Within ωB97X-D3(BJ), gaseous Sn(NH2)3 (name: triamidotin) is found to have a Sn Hirshfeld charge of 0.47 e, a Hirshfeld q(NH2) per ligand of -0.16 e, a Hirshfeld spin population ρ$_{spin}$(Sn) of 0.55 and a spin population per NH2 ligand (Hirshfeld) of 0.15.
Within ωB97X-D3(BJ), gaseous Sn(NH2)4 (name: tetraamidotin) is found to have a Sn Hirshfeld charge of 0.68 e and a Hirshfeld q(NH2) per ligand of -0.17 e.
gaseous SnCl2(NMe3)⁻ (doublet, in loosely held pieces, anion of: dichloro(trimethylamine)tin) was studied in ωB97X-D3(BJ), where its Sn Hirshfeld charge equals -0.12 e, its net charge on each Cl atom from Hirshfeld population analysis equals -0.39 e, its Hirshfeld spin population ρ$_{spin}$(Sn) equals 0.87 and its integrated spin density on each Cl atom (Hirshfeld partitioning) equals 0.06.
Within ωB97X-D3(BJ), gaseous SnH2Cl⁺ (singlet, cation of: chlorodihydridotin) is found to have a Sn Hirshfeld charge of 0.94 e, a net charge on each H atom from Hirshfeld population analysis of 0.03 e and a Cl Hirshfeld charge of 0.00 e.
Within ωB97X-D3(BJ), gaseous SnCl3(NHMe) (name: trichloro(methylamido)tin) is found to have a Sn Hirshfeld charge of 0.60 e, a minimum Hirshfeld atomic charge q(Cl) of -0.18 e, a maximum Hirshfeld partial charge among the Cl atoms of -0.16 e and a Hirshfeld charge on the methylamido ligand of -0.09 e.
Within ωB97X-D3(BJ), gaseous SnCl2(thf) (name: dichloro(tetrahydrofuran)tin) is found to have a Sn Hirshfeld charge of 0.35 e, a minimum Hirshfeld atomic charge q(Cl) of -0.29 e, a maximum Hirshfeld partial charge among the Cl atoms of -0.28 e and a Hirshfeld charge on the tetrahydrofuran ligand of 0.22 e.
gaseous SnHEt2 (name: diethylhydridotin) was studied in ωB97X-D3(BJ), where its Sn Hirshfeld charge equals 0.30 e, its Hirshfeld charge on the terminal H atom bonded to the central Sn equals -0.11 e, its sum of Hirshfeld atomic charges within each ethyl group equals -0.10 e, its Hirshfeld spin population ρ$_{spin}$(Sn) equals 0.75, its Hirshfeld atomic spin population of the lone hydrogen atom on the central tin equals 0.06 and its Hirshfeld spin population on each ethyl ligand equals 0.1.
Within ωB97X-D3(BJ), gaseous SnCl(NMe2)⁺ (doublet, cation of: chloro(dimethylamido)tin) (remark: a structure keeps a stray imaginary mode) is found to have a Sn Hirshfeld charge of 0.72 e, a Cl Hirshfeld charge of -0.12 e, a q$_{Hirshfeld}$(NMe2) of 0.40 e, a Hirshfeld spin population ρ$_{spin}$(Sn) of 0.03, a Hirshfeld spin population ρ$_{spin}$(Cl) of 0.01 and a Hirshfeld spin population of the NMe2 group of 0.97.